DFT results

Calculations on WCrB2 [I41md] with DFT (r2SCAN) yield a C11 of 509 GPa, a C12 of 145 GPa, a C13 of 181 GPa, a C33 of 542 GPa, a C44 of 229 GPa and a C66 of 265 GPa.
With DFT (r2SCAN), we obtain for tetragonal La2YCu2 [P4/mbm, no. 127] a mean atomic volume of 26.1 Å³/atom.
Calculations on rhombohedral RbPd2Te3 [R-3m, no. 166] with r²SCAN+rVV10 yield an avg. Bader charge (Rb) of 0.79 e, an avg. Bader charge (Pd) of -0.19 e and an avg. Bader charge (Te) of -0.14 e.
With DFT (r2SCAN), we obtain for Y2CuSn3 [Fmmm] an unscreened free-carrier plasma energy ħω_p of 3.08 eV, a lowest unscreened intraband plasma energy over electric-field directions of 2.65 eV, a first (lowest) plasmon energy of 13.69 eV, a localised surface plasmon Q factor (−ε_1/ε_2) for 633 nm light of 0.07, a solar energy absorption of an opaque layer of 45 % and a visible light transmittance of a 10 nm film of 21 %.
Calculations on rhombohedral ScCu9Ga2 [R-3m, no. 166] with DFT (r2SCAN) yield a ρλ figure of merit along the worst transport axis of 12.5 ×10⁻¹⁶ Ω m².
Calculations on tetragonal Pd4Se [P-421c, no. 114] with DFT (r2SCAN) yield a modulus of rigidity (G) of 38.8 GPa, a Young modulus of 107 GPa, a lateral contraction ratio ν of 0.38, a mass per unit volume of 10.6 g/cm3, a bulk modulus (K) of 149 GPa and an A_U of 0.16. In experiments on it, the density is 10.74 g/cm³ (pycnometry).
Calculations on monoclinic Eu2GeS4 [P21/m, no. 11] with DFT (r2SCAN) yield a formation energy of -1.59 eV per atom.
With DFT (r2SCAN), we obtain for HfRhSi2 [Pnma] an ω_p of 2.88 eV, a Fermi-surface rms average of v_F of 3.38 ×10⁵ m/s, a ρ·λ of 21.9 ×10⁻¹⁶ Ω m², a plasma frequency along the direction where it is lowest of 1.82 eV, a maximum plasma frequency of 3.90 eV and a resistivity × MFP along the best axis of 12.8 ×10⁻¹⁶ Ω m².